Calculated properties

formula	space group	system	theory	remark	result
K + Pd system (two neutral atoms in free space)	-	lowest electronic state found, positive when Pd carries the partial positive charge	scalar-relativistic r²SCAN	-	dipole moment at a separation of 2 Å -5.83 D; dipole moment at a separation of 2.2 Å -5.98 D
alpha-quartz SiO2	P3221	Al on Si's site next to interstitial Cu, charge -1, spin 1/2, about C2 symmetry, nucleus: O with 2 Si at 1.62 Å, 4.59 Å from the atom with the most spin, mean of 2 alike	r²SCAN on HSE06 geometries	this charge is never the stable one; in a test radical the isotropic part was over 25% off the all-electron value	isotropic ¹⁷O hyperfine constant A$_{iso}$ -5.50 MHz; ¹⁷O dipolar hyperfine coupling T (A∥ = a$_{iso}$ + 2T) -1.32 MHz